[r2SCAN+rVV10] Tl3GaSb4 [Cm]: elastic shear modulus = 10 GPa, E = 27 GPa